Calculated properties

Formula; Symmetry; Functional; Remark; Formation energy from the elements [eV atom⁻¹]
Sb2S2Se; R-3m; SG4; doubtful: it includes the strain energy of another functional's geometry; -0.21
ScGaAl2N4; Pmm2; vdW-DF2; -; -1.30
HgGa2SnAs4; I-42m; DFT-LDA; doubtful: it includes the strain energy of another functional's geometry; -0.16
Mg4S2SeTe; Pm; PBEsol+D3(BJ); -; -1.25
Sr2CdAs2; Cmc21; HSE; -; -1.09
VMn2; I4/mmm; optB88-vdW; -; -0.14
Ru2Ni2Co; Immm; GGA-PBEsol; -; 0.12
Sr6Ag3AlSn2; C2; optB88-vdW; doubtful: it includes the strain energy of another functional's geometry; -0.44